DFT results

- KLi$_{2}$As (R3m), constrained to the KLi$_{2}$P lattice: B3LYP calculated band gap 1.28 eV